When the (Sc(Ga) + N(i)) complex in alpha-gallium nitride (spin-1/2 center with charge 0 and roughly C1 symmetry) is calculated with r2SCAN on HSE06 geometries, the net spin on all the Ga atoms is 0.07 electrons, the net spin on all the N atoms is 0.94 electrons and the net spin on all the Sc atoms is -0.01 electrons.